We ran r2SCAN+rVV10 on Bi2AuSe2 [P2_1/m] and found that its second-order elastic constant C46 is -0.4 GPa.

When orthorhombic CZSiS is calculated with DFT (r2SCAN), the second-order elastic constant C44 is 33.2 GPa, the second-order elastic constant C55 is 33.0 GPa and the second-order elastic constant C66 is 36.0 GPa.

When C2H6MgO6 [Pbca] is calculated with r2SCAN+rVV10, the second-order elastic constant C44 is 52.9 GPa, the second-order elastic constant C55 is 15.4 GPa and the second-order elastic constant C66 is 13.2 GPa.

When NaAlW2O8 [C2/c] is calculated with DFT (r2SCAN), the second-order elastic constant C46 is -10.5 GPa.

When La2P3N7 [C2/c] is calculated with DFT (r2SCAN), the second-order elastic constant C11 is 403 GPa, the second-order elastic constant C12 is 74.1 GPa, the second-order elastic constant C13 is 106 GPa, the second-order elastic constant C22 is 275 GPa, the second-order elastic constant C23 is 68.6 GPa and the second-order elastic constant C33 is 369 GPa.

When AgAl7 [Fm-3m] is calculated with DFT (r2SCAN), the second-order elastic constant C11 is 143 GPa, the second-order elastic constant C12 is 69.6 GPa and the second-order elastic constant C44 is 54.6 GPa.

When CrZn5 [Cmmm] is calculated with DFT (r2SCAN), the second-order elastic constant C44 is 50.6 GPa, the second-order elastic constant C55 is 53.8 GPa and the second-order elastic constant C66 is 57.9 GPa.

When MgZr2Ir3 [P4/mmm] is calculated with DFT (r2SCAN), the second-order elastic constant C11 is 239 GPa, the second-order elastic constant C12 is 119 GPa, the second-order elastic constant C13 is 142 GPa, the second-order elastic constant C33 is 227 GPa, the second-order elastic constant C44 is 70.9 GPa and the second-order elastic constant C66 is 79.3 GPa.

We ran r2SCAN+rVV10 on La6SnP4 [Cmcm] and found that its second-order elastic constant C44 is 29.8 GPa, its second-order elastic constant C55 is 34.2 GPa and its second-order elastic constant C66 is 52.5 GPa.

We ran DFT (r2SCAN) on CsGa3 [I-4m2] and found that its second-order elastic constant C11 is 85.5 GPa, its second-order elastic constant C12 is 6.1 GPa, its second-order elastic constant C13 is 11.5 GPa, its second-order elastic constant C33 is 92.4 GPa, its second-order elastic constant C44 is 31.9 GPa and its second-order elastic constant C66 is 18.1 GPa.

When Ti4FeIr3 [I4/mmm] is calculated with DFT (r2SCAN), the second-order elastic constant C11 is 319 GPa, the second-order elastic constant C12 is 137 GPa, the second-order elastic constant C13 is 190 GPa, the second-order elastic constant C33 is 291 GPa, the second-order elastic constant C44 is 91.1 GPa and the second-order elastic constant C66 is 35.3 GPa.

We ran r2SCAN+rVV10 on (H5O2)(BF4) [P21/c] and found that its second-order elastic constant C11 is 38.5 GPa, its second-order elastic constant C12 is 7.7 GPa, its second-order elastic constant C13 is 18.1 GPa, its second-order elastic constant C22 is 35.2 GPa, its second-order elastic constant C23 is 11.1 GPa and its second-order elastic constant C33 is 39.2 GPa.

We ran DFT (r2SCAN) on CuGa2AsSe2 [I-4m2] and found that its second-order elastic constant C11 is 128 GPa, its second-order elastic constant C12 is 28.8 GPa, its second-order elastic constant C13 is 54.3 GPa, its second-order elastic constant C33 is 101 GPa, its second-order elastic constant C44 is 46.9 GPa and its second-order elastic constant C66 is 23.8 GPa.

When LaRh2Ge2 [I4/mmm] is calculated with DFT (r2SCAN), the second-order elastic constant C11 is 215 GPa, the second-order elastic constant C12 is 94.2 GPa, the second-order elastic constant C13 is 90.4 GPa, the second-order elastic constant C33 is 157 GPa, the second-order elastic constant C44 is 79.9 GPa and the second-order elastic constant C66 is 96.4 GPa.

We ran r2SCAN+rVV10 on C10H5IO3 [P-1] and found that its second-order elastic constant C24 is -0.8 GPa, its second-order elastic constant C25 is -2.0 GPa, its second-order elastic constant C26 is 0.8 GPa, its second-order elastic constant C34 is 5.4 GPa, its second-order elastic constant C35 is -4.7 GPa and its second-order elastic constant C36 is -0.7 GPa.

We ran DFT (r2SCAN) on V2S3 [P-1] and found that its second-order elastic constant C24 is -6.9 GPa, its second-order elastic constant C25 is 8.5 GPa, its second-order elastic constant C26 is -3.7 GPa, its second-order elastic constant C34 is -2.4 GPa, its second-order elastic constant C35 is -0.5 GPa and its second-order elastic constant C36 is -1.8 GPa.

When ScRuRhAl [Pmmm] is calculated with DFT (r2SCAN), the second-order elastic constant C44 is 111 GPa, the second-order elastic constant C55 is 75.9 GPa and the second-order elastic constant C66 is 90.6 GPa.

When La2Co2SiC [Immm] is calculated with DFT (r2SCAN), the second-order elastic constant C11 is 169 GPa, the second-order elastic constant C12 is 77.1 GPa, the second-order elastic constant C13 is 69.3 GPa, the second-order elastic constant C22 is 255 GPa, the second-order elastic constant C23 is 37.2 GPa and the second-order elastic constant C33 is 133 GPa.

We ran r2SCAN+rVV10 on monoclinic InSe [C2/m] and found that its second-order elastic constant C46 is -9.6 GPa.

When C4H4BrN2O3Rb [P2_1/c] is calculated with r2SCAN+rVV10, the second-order elastic constant C46 is -1.7 GPa.

We ran r2SCAN+U+rVV10 on MnAl(HPO4)2(OH)·6H2O [P-1] and found that its second-order elastic constant C45 is 1.6 GPa, its second-order elastic constant C46 is 5.0 GPa and its second-order elastic constant C56 is -4.7 GPa.

We ran DFT (r2SCAN) on Sr3UN4 [P2/c] and found that its second-order elastic constant C44 is 54.6 GPa, its second-order elastic constant C55 is 60.8 GPa, its second-order elastic constant C66 is 48.2 GPa, its second-order elastic constant C15 is 19.9 GPa, its second-order elastic constant C25 is -17.8 GPa and its second-order elastic constant C35 is 7.9 GPa.

We ran DFT (r2SCAN) on Rb2SnO2 [P2_12_12_1] and found that its second-order elastic constant C44 is 12.5 GPa, its second-order elastic constant C55 is 9.6 GPa and its second-order elastic constant C66 is 18.5 GPa.

When Fe4Al [I4/m] is calculated with DFT (r2SCAN) (remark: elastically unstable), the second-order elastic constant C16 is -87.8 GPa.